According to r²SCAN, Sn-doped monoclinic ZrO2 (P21/c) with 6.25% of cation sites substituted (lattice-matched to the polar phase's (001) plane under +2% biaxial strain, own minimum-energy orientation, cation disorder from a single Zr30Sn2O64 SQS) (remark: not checked against measurements) has a pseudocubic short-axis length of 5.160 Å, a middle pseudocubic lattice parameter of 5.169 Å and a longest pseudocubic lattice parameter of 5.403 Å.
According to PBEsol, the band of the bend of OH bonded to Hf and Si (one mode per cell) at the reacting site after the step O-Hf(OMe)3* + H2O → O-Hf(OH)(OMe)2* + MeOH (earlier: Hf(OMe)4 monomer binds at O-H and loses OMe as MeOH) on α-cristobalite SiO2(101) slab bearing 4.9 single silanols (≡Si-OH) per square nanometer of surface (cell area 1.6 nm²) (remark: not checked against measurements; the product may have lower forms; rough, from few k-points) has an integrated IR absorption intensity per cell, summed over both in-plane polarisations of 320 km/mol.
At the HSE06 level, Fe on Ga's site next to Sn on Ga's site in wurtzite GaN (space group P63mc) (charge +1, spin 5/2, about Cs symmetry, nucleus: N with 3 Ga at 1.95 Å and 1 Fe at 1.96 Å, 1.96 Å from the atom with the most spin, mean of 2 alike) shows a p contribution to the site's PAW-sphere spin magnetisation of 0.103 electrons.
At the level of a mean-field microkinetic model on rev-vdW-DF2 (worse than guessing on published processes), thermal ALD of Ru on Ru(10-11) from Ru(C6H6)(chd), then O2 (doses: 10 Pa for 2 s then 100 Pa for 10 s, with 5 s purges, chd: 1,3-cyclohexadiene) (remark: this model missed its lab check; the model has no sink for the precursor's carbon, so any that stays limits growth; saturation is unsure, as dense layers rebuild the surface; rests on which adsorbates are assumed to crowd each other; the precursor may go on decomposing, so the real window may end far lower; the film may be impure) shows a bottom of the ALD process temperature window, scan of 50–400 °C of 300 °C.